Al6P4SbAs (Cm), (010) surface, 17.9 Å film
functional: PBE
remark: doubtful: it includes the strain energy of another functional's geometry
γ_surf: 0.92 J/m2

WAs2 (C2/m), (100) surface, 8.0 Å film
functional: PET-OMat-S (machine-learned potential)
γ_surf: 1.12 J/m2

O₂Ti₃ (R3̄c), (101̄1) facet, 8.4 Å film
functional: r2SCAN
remark: doubtful: it includes the strain energy of another functional's geometry
γ_surf: 1.89 J/m2

L10 FeNi, (110) facet, 8.9 Å film
functional: PBEsol
remark: doubtful: it includes the strain energy of another functional's geometry
γ_surf: 2.75 J/m2